{"compound": "ScInSe3", "space_group": "P21/m", "method": "r²SCAN", "compression modulus [GPa]": 29}
{"compound": "ZnBa2H6", "space_group": "P-3m1", "system": "(0001) plane strained biaxially by +2.4%", "method": "r²SCAN", "volume per atom [Å^3/atom]": 14}
{"compound": "YTi2N3", "space_group": "I4/mmm", "system": "on the lattice of YZr2N3", "method": "PET-MAD-S 1.6 (machine-learned potential)", "lowest ω_opt(Γ) (< 0 if imaginary) [cm⁻¹]": -177.9}
{"compound": "Zn2Hg3CdSe6", "space_group": "P3m1", "method": "r²SCANh", "calculated Eg [eV]": 0.6}
{"compound": "InAgAu2Co", "space_group": "P3m1", "method": "PET-OMat-S (machine-learned potential)", "volume per atom [Å^3/atom]": 19}
{"compound": "LiTiB", "space_group": "Cmcm", "method": "PET-OMAD-S (machine-learned potential)", "compression modulus [GPa]": 61}
{"compound": "AgRh2MgB", "space_group": "P4/mmm", "method": "SevenNet-l3i5 (machine-learned potential)", "modulus of rigidity (Hill average) [GPa]": 30.96, "Hill Young's modulus EH [GPa]": 86.64, "elastic stiffness c11 [GPa]": 267.9, "elastic stiffness c12 [GPa]": 128.9, "elastic stiffness c13 [GPa]": 74.12, "elastic stiffness c33 [GPa]": 219.8}
{"compound": "Al4GaInN6", "space_group": "Cm", "method": "r²SCAN", "remark": "without LO-TO splitting", "highest-frequency Γ mode without LO–TO splitting [cm⁻¹]": 785}
{"compound": "Mg2CaSb2", "space_group": "P-3m1", "system": "uniaxial strain ∥ [11-20]: +1.5%", "method": "WC", "calculated Eg (direct) [eV]": 1.369}
{"compound": "Co3MoTi4", "space_group": "P4/mmm", "method": "PET-OMat-S (machine-learned potential)", "lowest ω_opt(Γ) (< 0 if imaginary) [cm⁻¹]": 73.78}
{"compound": "Mg4ZnSe5", "space_group": "R3m", "system": "+1.5% uniaxial strain along [1-100]", "method": "PBEsol", "lowest ω_opt(Γ) (< 0 if imaginary) [cm⁻¹]": 30.50}
{"compound": "ZnCdMgO3", "space_group": "P-3m1", "system": "uniaxial strain ∥ [0001]: -1%", "method": "PBEsol", "lowest ω_opt(Γ) (< 0 if imaginary) [cm⁻¹]": 59.14}